Sc2GaAlO6 in P-6m2, -1.2% biaxial strain in the (11-20) plane by GGA-PBE → calculated band gap 3.33 eV
fluorite-type BaF₂ by HSE03 → calculated band gap 8.54 eV; vs measured: band gap = 10.5 eV
HfO₈Ti₃ in No. 71, (001) biaxial strain, ε = +1.5% by HSE06 → calculated band gap 3.44 eV
K2HF in P4/mmm by r²SCAN → calculated band gap 4.50 eV
MoO₁₂Te₃ in No. 99, in the W₃MoO₁₂ lattice by GGA-PBEsol → calculated band gap 0.00 eV
wurtzite AlAs, (101̄0) biaxial strain, ε = +1.2% by WC → calculated band gap 1.53 eV; vs measured: unstrained AlAs (cubic, F-43m): band gap = 2.16 eV (indirect)
bcc In, 1 GPa by r²SCAN → calculated band gap 0.00 eV; vs measured: In (I4/mmm) at ambient pressure: band gap = 0 eV (a metal, no gap)
GaAlN2 in P3m1 by HSE06@PBE → calculated band gap 4.22 eV